DFT (r2SCAN) gives cubic Ni21Sb2P6 in Fm-3m, No. 225 an interband ε2 (3 eV) of 14 and an interband ε2 (5 eV) of 6.8.
DFT (r2SCAN) gives orthorhombic VMo2Ir3 in Pmmm, No. 47 a states at the Fermi level of 0.69 per eV per atom.
r2SCAN+rVV10 gives orthorhombic PaI2Br2 in Pbam, No. 55 a hole mass (along c) of 0.18 m_e and a hole mass (along a) of 19 m_e.
DFT (r2SCAN) predicts that the 99Ru Mössbauer spectrum of tetragonal MgZr4Ru5 in P4/mmm, No. 123 has a mean isomer shift against Ru metal of -0.13 mm/s.
DFT (r2SCAN) gives tetragonal MgP4 in P41212, No. 92 a mean Bader basin volume (Mg) of 6.2 Å³ and a mean Bader basin volume (P) of 23.1 Å³.
DFT (r2SCAN) predicts that tetragonal HfRhAu in P4/nmm, No. 129 has a wavelength (dip in reflectance) of 630 nm and a reflectance (dip in reflectance) of 36 %.
DFT (r2SCAN) predicts that hexagonal MgNiP in P-62m, No. 189 has a wavelength (dip in reflectance) of 670 nm and a reflectance (dip in reflectance) of 30 %.
r2SCAN+U gives monoclinic Li4Cr3Ti5O16 in Cm, No. 8 an electrons per atom (filled shells, Cr 3d) of 4.1, a band centre from the valence band top (filled shells, Cr 3d) of -4.00 eV, an electrons per atom (filled shells, Ti 3d) of 1.9, a band centre from the valence band top (filled shells, Ti 3d) of -5.66 eV, an electrons per atom (filled shells, O 2p) of 5.0 and a band centre from the valence band top (filled shells, O 2p) of -5.18 eV.
r2SCAN+rVV10 gives monoclinic SnGeO3 in P21/c, No. 14 an electrons per atom (filled shells, Ge 4p) of 1.0, a band centre from the valence band top (filled shells, Ge 4p) of -5.72 eV, an electrons per atom (filled shells, O 2p) of 5.0 and a band centre from the valence band top (filled shells, O 2p) of -4.14 eV.
hybrid DFT (HSE06) gives SrMnS2 in Cmcm a calculated least direct gap of 3.18 eV.
DFT (r2SCAN) gives monoclinic Ni2Pd4Cu3 in C2/m, No. 12 a states at the Fermi level of 0.60 per eV per atom.
DFT (r2SCAN) predicts that orthorhombic La5In in Cmmm, No. 65 has a reflectance (450 nm) of 67 %, a reflectance (550 nm) of 72 %, a reflectance (633 nm) of 72 % and a reflectance (650 nm) of 72 %.
DFT (r2SCAN) predicts that orthorhombic TaW3Mo8 in Cmmm, No. 65 has an interband ε2 (3 eV) of 24 and an interband ε2 (5 eV) of 23.
DFT (r2SCAN) gives rhombohedral Sc8As3PTe4 in R-3m, No. 166 a states at the Fermi level of 0.47 per eV per atom.
DFT (r2SCAN) gives tetragonal LaCoNiAs2 in P4/nmm, No. 129 a shear modulus of 64.5 GPa, a Young's modulus of 166 GPa, a Poisson ratio of 0.29, a density of 8.05 g/cm³, a hydrostatic bulk modulus of 130 GPa and a universal anisotropy index of 0.15.
r2SCAN+U predicts that rhombohedral Ni2CoFe3(PO4)6 in R3, No. 146 has a resistivity times mean free path along worst axis of 70.5 ×10⁻¹⁶ Ω m² and a spin polarisation of current of -4 %.
DFT (r2SCAN) predicts that tetragonal Mg3Pt4Cu in P4/mmm, No. 123 has a states at the Fermi level per eV per atom of its element (Pt 5d) of 0.20 and a states at the Fermi level per eV per atom of its element (Cu 3d) of 0.11.
r2SCAN+rVV10 predicts that triclinic NH4AgMoSe4 in P1, No. 1 has a mean electron effective mass of 2.20 electron masses.
DFT (r2SCAN) predicts that tetragonal LaSc2Au3 in P4/mmm, No. 123 has a mean Bader basin volume (La) of 22.7 Å³, a mean Bader basin volume (Sc) of 10.9 Å³ and a mean Bader basin volume (Au) of 28.1 Å³.
DFT (r2SCAN) predicts that Mg3Rh2Au in P4/mmm (remark: metallic, and in good metals electrons carry most of the heat) has a bulk over shear modulus of 2.01, a longitudinal sound speed of 4.78 km/s, a transverse sound speed of 2.61 km/s, a mean sound speed of 2.91 km/s, a Debye temperature of 348 K and a minimum lattice thermal conductivity of 0.89 W/(m K).
DFT (r2SCAN) gives Mg3Ag13 in P4mm a mean Bader basin volume (Mg) of 6.2 Å³ and a mean Bader basin volume (Ag) of 20.0 Å³.
DFT (r2SCAN) predicts that monoclinic Y6SnGe2S3 in C2/m, No. 12 has a states at Fermi level with spin-orbit coupling of 0.23 per eV per atom.
DFT (r2SCAN) gives Y3Cu in Immm a states at the Fermi level per eV per atom of its element (Y 4d) of 1.01 and a states at the Fermi level per eV per atom of its element (Cu 3d) of 0.15.
DFT (r2SCAN) gives tetragonal Ta2Ir2Au in P4/mbm, No. 127 a mean Bader charge (Ta) of 1.58 e, a mean Bader charge (Ir) of -1.33 e and a mean Bader charge (Au) of -0.49 e.